DFT results

Formula & Symmetry & System & Method & Remark & Workfunction [eV] \\
\hline
HfTiPd4Al2 & P-6m2 & (11-20) surface, 10.6 Å film & r2SCAN+D3(BJ) & - & 4.49 \\
CeRu2P2 & I4/mmm & (100) surface, 4.0 Å film & BLYP & - & 3.77 \\
Ti$_{2}$VGe$_{2}$ & P4/mbm & (101) face, 7.7 Å film & r2SCAN & - & 4.07 \\
Ti6CoS2 & P-62m & (10-10) surface, 17.3 Å film & r2SCAN & doubtful & 3.28 \\
Cu3In2 & P-3m1 & (0001) surface, 5.4 Å film & vdW-DF3-opt1 & - & 4.37 \\
ScAu$_{2}$Zn$_{2}$Ga & P-3m1 & (11-20) face, 6.7 Å film & PBEsol & - & 4.41 \\
YGeS & P4/nmm & (101) face, 10.3 Å film & r2SCAN & - & 4.33 \\
MnP-type PdSn & - & (110) face, 9.9 Å film & HSE06 & - & 4.41 \\
Ni$_{3}$AgSn$_{2}$Bi & Cm & (010) face, 8.3 Å film & r2SCAN+rVV10 & - & 4.48 \\
Mn$_{2}$Fe & C2/c & (001) face, 7.8 Å film & r2SCAN+rVV10 & - & 5.10 \\
RhAuIn4 & - & (101) film, about 7 Å thick ({111} on the underlying cubic axes) & HSE06 & doubtful & 4.05 \\
ZrNiGe & P6$_{3}$mc & (11-20) face, 6.1 Å film & r2SCAN & - & 4.36 \\
MgZn$_{2}$ & C2/c & (001) face, 12.1 Å film & PBEsol & - & 3.77 \\
La3Co2Ge4 & C2/m & (010) surface, 6.2 Å film & r2SCAN & - & 3.30 \\
Au$_{2}$Cu$_{2}$SnBi & I4mm & (100) face, 8.4 Å film & r2SCAN+rVV10 & - & 4.50 \\
RhCu$_{2}$In & I-4m2 & (100) face, 5.8 Å film & HSE06 & doubtful & 4.42 \\
Fe$_{2}$Co$_{3}$Ni$_{2}$ & - & thin (100)-oriented layer, about 8 Å thick (on the ordered crystal's own axes), with Ru for the outermost Fe & N12 & - & 4.06 \\
silicon monotelluride & - & $\mathrm{Ga_{Si}}$ in a sheet, 1 in 18 & HSE06 & doubtful & 4.34 \\
Ir$_{4}$CoAl$_{5}$ & P4/mmm & (110) face, 4.2 Å film & HSE12s & - & 4.90 \\
FeCo$_{3}$Ni$_{8}$ & P-31m & (10-10) face, 7.4 Å film & HSEsol & doubtful: the cells may be in different spin or electronic states, so their differences needn't come from the stated change & 4.30 \\
Mg$_{3}$Y$_{3}$CuZn$_{2}$ & P-62m & (10-10) face, 19.2 Å film & r2SCAN+SOC & - & 3.11 \\
TiMo$_{4}$ & R-3m & (0001) face, 9.1 Å film & r2SCAN & - & 3.92 \\
Y$_{2}$SbTe & P4/mmm & (110) face, 18.3 Å film & r2SCAN & doubtful & 3.22 \\
Al$_{2}$BiSbO$_{8}$ & Cmmm & (100) face, 9.6 Å film & LDA & - & 7.17 \\
W5Mo4 & C2/m & (100) surface, 14.1 Å film & HSE06 & - & 3.94 \\
Cs$_{4}$PtO$_{4}$ & C2/m & (010) face, 9.9 Å film & SG4 & - & 3.16 \\
Y$_{2}$RhZn$_{6}$ & P-3m1 & (11-20) face, 8.4 Å film & HSE06 & - & 4.07 \\
Zr$_{2}$Co$_{3}$Al & P6$_{3}$/mmc & (10-10) face, 4.4 Å film & HSE03 & doubtful & 3.37 \\
Ba$_{2}$PdCuP$_{2}$ & P-6m2 & (11-20) face, 8.3 Å film & LDA & - & 3.29 \\
Ag$_{3}$Te & P6$_{3}$/mmc & (0001) face, 9.5 Å film & PBEsol & - & 4.32 \\
Y$_{2}$Pt$_{3}$Cu & P6$_{3}$/mmc & (10-10) face, 4.7 Å film & optB88-vdW & - & 3.79 \\
HfAl & - & thin (110)-oriented layer, about 12 Å thick, with Ta for the outermost Hf & LDA & - & 4.12 \\